ωB97X gives SnSrS₂ (Pm) (remark: doubtful) a computed smallest direct gap of 4.335 eV.
PBEsol predicts that Cu₃KS₂ (P3̄m1) has a hole mass (harmonic mean over directions) of 0.597 m_e, a shear modulus (Hill average) of 11.57 GPa, a Young's modulus (Hill average) of 28.99 GPa, an elastic constant C11 of 47.25 GPa and an elastic constant C12 of 16.44 GPa.
PBEsol gives CoPtNi₂ (P4/mmm) a longitudinal speed of sound in a polycrystal of 5.452 km/s, a transverse speed of sound in a polycrystal of 2.945 km/s and an elastic Debye temperature of 430.9 K.
LDA gives As₄Se₃ (R3̄m) (remark: doubtful: it relaxed to a cell whose proportions differ from the given one's by over 8%) a bulk modulus of 61 GPa.
PBEsol gives Zr₂N₂O (I4/mmm) (remark: doubtful: two programs disagree under PBEsol) a mean linear thermal expansion coefficient at 300 K of 0.480 10⁻⁶/K.
PBEsol predicts that AlIn₃ScN₅ (R3m) (+3% uniaxial deformation along [11̄00], cell otherwise fixed) has an energy relative to the unstrained cell of 9.059 meV/atom and a uniaxial stress, positive in tension of 6.679 GPa.
HSE06 gives Mg5Au (P4/mmm) a volume of 21 Å³/atom.
HSE06 gives MgHf4InN2 (P-6m2) (on the lattice of MgTi4InN2) a computed band gap of 0.0 eV.